compound; symmetry; case; functional; remark; result; experimental value
Cd3S2Te; Cm, monoclinic; +4.5% biaxial strain in the (001) plane; PBEsol+D3(BJ); -; calculated E_g 0.51 eV; -
ScLaOSe2; P4/nmm, tetragonal; -; DFT (PBEsol); -; formation energy -2.40 eV atom⁻¹; -
Ti2TaSe4Te2; P3m1, trigonal; -2% biaxial strain in the (0001) plane; rMS-RPBEl; doubtful: the average over energy may be far from the value at the Fermi level itself, and can even change the other way; density of electronic states g(E) within roughly 0.2 eV on either side of the Fermi level 0.738 states/eV per atom; -
OF2; Pnma; at 8 GPa; rev-vdW-DF2; doubtful; directional harmonic mean hole mass ⟨1/m_h*⟩⁻¹ 3.339 m0; -
In5Zr4Zn; P4/mmm, tetragonal; -; HSE06 hybrid DFT; -; density of electronic states g(E) within roughly 0.2 eV on either side of the Fermi level 0.471 states/eV per atom; -
high-temperature barium metasilicate; -; -2.4% biaxial strain in the (001) plane; PET-OMAD-S (machine-learned potential); -; average volume per atom 15.5 Å^3/atom; -
Al5RuTi4; P4/mmm, tetragonal; -; OFR2; -; density of electronic states g(E) within roughly 0.2 eV on either side of the Fermi level 0.810 states/eV per atom; -
Y3CoScS7; P63; -; SevenNet-0 (machine-learned potential); -; "Hill shear modulus 12.94 GPa; Young's modulus (Voigt–Reuss–Hill average) 36.13 GPa; elastic stiffness c11 74.85 GPa; elastic stiffness c12 51.86 GPa; elastic stiffness c13 41.36 GPa; elastic stiffness c33 102.6 GPa"; -
HgMg3S4; P-43m, cubic; -; r2SCAN-L; -; conduction-band effective mass 0.24 m0; -
CoMn3; P63/mmc, hexagonal; at 2 GPa; SevenNet-l3i5 (machine-learned potential); -; "elastic stiffness c44 84.84 GPa; VRH Poisson's ratio 0.368; speed of sound (longitudinal, polycrystalline) 7.446 km/s; transverse acoustic velocity v_T in polycrystalline form 3.405 km/s; elastic-constant Debye temperature T_D 521.4 K"; -
Ni4PdCo2Pt; Pmmm, orthorhombic; -0.5% uniaxial strain along [100]; DFT (PBEsol); -; magnetic moment 0.89 Bohr magnetons per atom; -
Zn2PN3; Cmc21; -; PET-OMAD-S (machine-learned potential); -; average volume per atom 10.4 Å^3/atom; -
SiSSe; P21/c, monoclinic; +1% uniaxial strain along [001]; rev-vdW-DF2; -; "median optical transition energy 5.916 eV; elastic strain energy 0.348 meV atom⁻¹; uniaxial tensile stress (negative in compression) 0.513 GPa"; -
Ga5InTe3Se3; Cm, monoclinic; at 1.5 GPa; r2SCAN+D3(BJ); -; "lattice constant a 16.56 Å; b lattice parameter 3.937 Å; cell length c 10.09 Å; density 5.579 g/cm³; mean NN distance 2.498 Å; shortest Te–X distance (X in the first shell) 2.621 Å"; -
MnV3O8; Cm, monoclinic; -; DFT (PBEsol); -; "density of electronic states g(E) within roughly 0.4 eV on either side of the Fermi level 0.341 states/eV per atom; DOS spin polarization near E_F 65.72 %; largest single-site spin moment (m_max) 3.226 μB"; -
post-aragonite calcium carbonate; -; -; MACE-MPA-0 (machine-learned potential); -; formation energy -2.29 eV atom⁻¹; CaCO3 (α (calcite)): formation enthalpy = -1208 kJ/mol, or -2.504 eV/atom (298 K)
Ag2Ca; Imma, orthorhombic; -2% biaxial strain in the (001) plane; mBEEF; -; calculated E_g 0.00 eV; -
Mn2WMgB4; Pmmm, orthorhombic; -; OFR2; -; formation energy -0.26 eV atom⁻¹; -
VHfO4; P4/nmm, tetragonal; -; WC; -; magnetic moment 0.17 Bohr magnetons per atom; -
Pb2Au2CaSr; P-3m1, trigonal; on the lattice of SrCaAu2Sn2; r2SCAN meta-GGA; -; "mean NN distance 2.967 Å; mean distance d_avg of the 3 nearest atoms from the Pb site 2.781 Å"; -
NbTiN2; P4/mmm, tetragonal; -1.6% biaxial strain in the (001) plane; r2SCAN meta-GGA; -; average volume per atom 9.9 Å^3/atom; -
Al5RuCuCo2Pt; Cm, monoclinic; -3% uniaxial strain along [010]; EV93; -; density of electronic states g(E) within roughly 0.2 eV on either side of the Fermi level 0.563 states/eV per atom; -
NbPt4S6Se4; P3m1; -; r2SCAN+rVV10; -; calculated E_g 0.00 eV; -
SnMgCs2S4; I-42m, tetragonal; -; PET-MAD-S 1.6 (machine-learned potential); -; formation energy -1.25 eV atom⁻¹; -